First-principles data

When a free-standing (0001) slab, 0.64 nm thick, of hexagonal ruthenium (Ru) in P6<sub>3</sub>/mmc (3 atomic layers, with 7.9 Cl atoms/nm² adsorbed in an ordered layer on the top face) is calculated with RPBE on rescaled r2SCAN geometries (remark: not checked against measurements; the adsorbed atoms are so close that they probably repel and overlap), the adsorption energy per Cl atom relative to ½ Cl<sub>2</sub> (negative = bound, no ZPE) is -1.23 eV.
When a free-standing (110) slab, 1.05 nm thick, of cubic ruthenium aluminide (RuAl) in Pm-3m (5 atomic layers, with 7.9 Cl atoms/nm² adsorbed in an ordered layer on the top face) is calculated with r2SCAN (remark: not checked against measurements; magnetic here, unlike the bulk, perhaps spuriously; the adsorbed atoms are so close that they probably repel and overlap), the adsorption energy per Cl atom relative to ½ Cl<sub>2</sub> (negative = bound, no ZPE) is -2.05 eV.
When a free-standing (110) slab, 0.76 nm thick, of cubic copper (Cu) in Fm-3m (6 atomic layers, with 5.5 Cl atoms/nm² adsorbed in an ordered layer on the top face) is calculated with r2SCAN (remark: not checked against measurements), the adsorption energy per Cl atom relative to ½ Cl<sub>2</sub> (negative = bound, no ZPE) is -2.42 eV.
When a free-standing (110) slab, 0.68 nm thick, of tetragonal tungsten disilicide (WSi<sub>2</sub>) in I4/mmm (3 atomic layers, with 5.6 Cl atoms/nm² adsorbed in an ordered layer on the top face) is calculated with RPBE on rescaled r2SCAN geometries (remark: not checked against measurements), the adsorption energy per Cl atom relative to ½ Cl<sub>2</sub> (negative = bound, no ZPE) is -1.85 eV.